DFT results

## HfZrS6 (Pm)
PBE+D3(BJ) results
mean separation ⟨d⟩ between hafnium and its 8 closest neighbors: 2.609 Å
mean separation ⟨d⟩ between zirconium and its 8 closest neighbors: 2.622 Å